{"formula": "orthorhombic TlNO3", "lab value": "formation enthalpy = -244 kJ/mol (298 K)", "xc": "r²SCAN", "formation energy [eV atom⁻¹]": -0.59}
{"formula": "Li2GeSe2", "sg": "P21/m", "xc": "r2SCAN+rVV10", "volumetric mass density [g/cm³]": 3.49, "signed distance to the hull of all other phases (positive above) [meV atom⁻¹]": 69, "atomization energy per atom [eV atom⁻¹]": 3.45}
{"formula": "ordered GeSe0.5S0.5", "sg": "P21/m", "xc": "r2SCAN+rVV10", "bulk modulus K [GPa]": 30}
{"formula": "NbBO4", "sg": "I41/amd", "xc": "r²SCAN", "bulk modulus K [GPa]": 279}
{"formula": "Ca3Bi2O8 (calcium bismuth oxide)", "sg": "I41/a", "xc": "r²SCAN", "volumetric mass density [g/cm³]": 5.91, "signed distance to the hull of all other phases (positive above) [meV atom⁻¹]": 20, "atomization energy per atom [eV atom⁻¹]": 4.65}
{"formula": "NdHfSi4C2N5", "sg": "Cc", "xc": "HSE", "remark": "4f levels left out", "calculated energy gap [eV]": 2.33}
{"formula": "Hf4Rb4Ge3O16", "sg": "Pc", "xc": "r2SCANh, of the electrons alone, at long wavelengths", "Δn": 0.007, "optical index n": 1.586}
{"formula": "Sc2SeS2", "sg": "Immm", "xc": "HSE", "calculated smallest direct band-gap energy Eg,dir [eV]": 2.58}
{"formula": "MnGeO4", "sg": "Pmc21", "xc": "r2SCAN+U", "calculated energy gap [eV]": 2.26}
{"formula": "Lu3B5O12", "sg": "Pmna", "xc": "r²SCAN", "bulk modulus K [GPa]": 211}
{"formula": "KIn3Cl6", "sg": "Pmc21", "xc": "r2SCAN+rVV10", "volumetric mass density [g/cm³]": 3.48, "signed distance to the hull of all other phases (positive above) [meV atom⁻¹]": 105, "atomization energy per atom [eV atom⁻¹]": 3.05, "DOS(EF) [per eV per atom]": 0.18}
{"formula": "As2SeS2", "sg": "P21/c", "xc": "r2SCAN+rVV10", "formation energy [eV atom⁻¹]": -0.15}
{"formula": "NiFe3P10Se2", "sg": "P-1", "xc": "GGA-PBEsol", "formation energy [eV atom⁻¹]": -0.49}
{"formula": "LiPaO3", "sg": "Cmcm", "case": "element: O", "xc": "harmonic phonons in HSE06 (as a correction to r2SCAN's)", "lowest ω_opt(Γ) from HSE06 (< 0 if imaginary) [cm-1]": 69, "highest Γ-point phonon frequency without LO-TO splitting (HSE06) [cm-1]": 657, "lowest phonon frequency at cell-doubling wavevectors (HSE06, negative if imaginary) [cm-1]": 33, "frequency of the most unstable phonon mode in HSE06 (negative, or 0 if all modes are stable) [cm-1]": 0, "highest HSE06 phonon frequency [cm-1]": 718, "average phonon frequency (HSE06) [cm-1]": 354}
{"formula": "ZrNF", "sg": "P21/m", "xc": "r²SCAN", "signed distance to the hull of all other phases (positive above) [meV atom⁻¹]": 22}
{"formula": "ScYPo2", "sg": "P-3m1", "xc": "r²SCAN", "formation energy [eV atom⁻¹]": -1.07}